rev-vdW-DF2//r²SCAN+rVV10 gives the reaction SiH3* → SiH2* + H* (decomposition of an adsorbed fragment; the group's H moves to a surface Si atom that is three or more bonds from its site) at the two atoms of one dimer (Si-SiH3 and Si-H) on otherwise adsorbate-free Si(001) 2×1 surface with one Ge atom in the subsurface directly under the adsorption site (in-plane supercell area 2.36 nm²) (remark: r2SCAN+rVV10 missed its lab check on barriers; a bare dimer is flat rather than buckled in some state; a spin crossing wasn't calculated; a structure isn't fully relaxed) an activation barrier of 1.05 eV and a reverse barrier of 0.31 eV.
RPBE//r²SCAN+rVV10 gives the reaction Al(dmae)* + F* + Hdmae(g) → Al(dmae)2* + HF(g) (dmae = 2-dimethylaminoethoxide) at a top Al atom (originally bonded to 5 F) on α-AlF3(01-12) at its fivefold site (1.92 nm² cell) (remark: not checked against measurements; a state may be metastable) a ligand uptake energy (negative = exothermic) of 1.18 eV.
TASK gives N on Si's site near the interface of pseudomorphic Si0.75Ge0.25 on Si(001) (in the silicon, 0.3 Å away from interface 1) (remark: one site in one model; one charge is only metastable; the same calculation in HSE06 missed its lab check) a defect transition level (+1/0) above EV of Si₀.₇₅Ge₀.₂₅ of -0.14 eV.
HSE06 on r²SCAN geometries predicts that a Zn atom (bonded to 4 O; 2.94 Å from the defect) at an O vacancy holding two H (charge +2; as one H on metal and a hydroxyl; the missing O was bonded to 2 In and 2 Zn; nearest metals Zn at 1.9 Å, In at 2.4 Å, Zn at 2.7 Å, In at 2.7 Å and Zn at 3.1 Å) in amorphous In-Zn oxide (In:Zn = 1:2) (remark: such values missed their lab check; a learned potential made the glass; the sign means little, as η is near 1) has a QCC C_Q for Zn-67 of -17.1 MHz.